Within TASK, a neutral Ca-on-Li antisite in lithium calcium arsenide (LiCaAs) in P4/nmm (24 atoms/cell) (remark: doubtful: the moment doesn't fit the electron count, so bands are partly filled on this k-mesh) is found to have a total spin magnetic moment of the cell of 0.778 Bohr magnetons and a highest spin moment of any atom of 0.049 Bohr magnetons.
Within rVV10, the neutral S vacancy (site 3 of 4) in CrS₄Se₂W₂ in P3m1 (36 atoms/cell) is found to have a total spin magnetic moment of the cell of 0.000 Bohr magnetons and a highest spin moment of any atom of 0.859 Bohr magnetons.
Within r2SCAN+rVV10, a Co-for-Si substitution in B20 RuSi (1/16 substitution) (remark: doubtful: the moment doesn't fit the electron count, so bands are partly filled on this k-mesh) is found to have a total spin magnetic moment of the cell of 4.479 Bohr magnetons and a highest spin moment of any atom of 2.292 Bohr magnetons.
A N-for-O substitution (site 1 of 2) in potassium zinc oxide (K₂Zn₃O₄) in C2/c (1/16 substitution) was studied in DFT-LDA, where its total spin magnetic moment of the cell equals 1 Bohr magnetons and its highest spin moment of any atom equals 0.553 Bohr magnetons.